Simulation summary

SnCoW [F-43m] | r2SCAN | largest atomic moment 0.49 μB | magnetisation 0.23 T | size of the spin polarisation at Fermi level 98 % | lead of parallel spins over the best other order 27 meV per magnetic atom
beta-titanium(III) chloride [P6<sub>3</sub>/mcm] | r²SCAN+U+rVV10 | largest atomic moment 0.73 μB | magnetisation 0.00 T | lead of parallel spins over the best other order -187 meV per magnetic atom
SnIn<sub>3</sub>Ni<sub>2</sub>O<sub>8</sub> [C2/m] | r2SCAN | largest atomic moment 1.60 μB | magnetisation 0.24 T | size of the spin polarisation at Fermi level 65 % | lead of parallel spins over the best other order 11 meV per magnetic atom
orthorhombic rhenium dioxide | r2SCAN | largest atomic moment 0.33 μB | magnetisation 0.00 T | lead of parallel spins over the best other order -25 meV per magnetic atom
FeMn<sub>3</sub>Si<sub>4</sub> [R3] | r2SCAN | largest atomic moment 2.11 μB | magnetisation 0.91 T | size of the spin polarisation at Fermi level 53 % | lead of parallel spins over the best other order 60 meV per magnetic atom
AlHfSc [P6<sub>3</sub>/mmc] | r2SCAN | largest atomic moment 0.47 μB | magnetisation 0.26 T | size of the spin polarisation at Fermi level 7 % | lead of parallel spins over the best other order 4 meV per magnetic atom
SnIn<sub>2</sub>ScNi<sub>2</sub>O<sub>8</sub> [C2/m] | r2SCAN | largest atomic moment 1.59 μB | magnetisation 0.24 T | size of the spin polarisation at Fermi level 67 %
Sr2RhMoO6 [I4/m] | r²SCAN+U (remark: the magnetic order is undecided) | largest atomic moment 0.51 μB | magnetisation 0.09 T | lead of parallel spins over the best other order 1 meV per magnetic atom
TiNi3H [Pm-3m] | r2SCAN | largest atomic moment 0.34 μB | magnetisation 0.23 T | size of the spin polarisation at Fermi level 86 % | lead of parallel spins over the best other order 32 meV per magnetic atom
La<sub>6</sub>Sr<sub>21</sub>O<sub>26</sub> [Imm2] | r2SCAN | largest atomic moment 0.24 μB | magnetisation 0.00 T | size of the spin polarisation at Fermi level 0.00 % | lead of parallel spins over the best other order -86 meV per magnetic atom
ScMn<sub>3</sub>O<sub>6</sub> [Ibca] | r2SCAN (remark: the magnetic order is undecided) | largest atomic moment 3.22 μB | magnetisation 0.00 T | lead of parallel spins over the best other order -16 meV per magnetic atom
L12 PtPd<sub>3</sub> | r2SCAN | largest atomic moment 0.42 μB | magnetisation 0.29 T | size of the spin polarisation at Fermi level 42 % | lead of parallel spins over the best other order 6 meV per magnetic atom
RuCrCa2O6 [P2_1/c] | r²SCAN+U | largest atomic moment 2.27 μB | magnetisation 0.00 T | lead of parallel spins over the best other order -157 meV per magnetic atom
SrC<sub>3</sub>H [P-3m1] | r2SCAN (remark: the magnetic order is undecided) | largest atomic moment 0.03 μB | magnetisation 0.04 T | size of the spin polarisation at Fermi level 13 %
VCuF<sub>6</sub> [P-1] | r2SCAN | largest atomic moment 0.75 μB | magnetisation 0.00 T | lead of parallel spins over the best other order -38 meV per magnetic atom
NbMoO4 [I41md] | r²SCAN+U | largest atomic moment 1.68 μB | magnetisation 0.00 T | lead of parallel spins over the best other order -7 meV per magnetic atom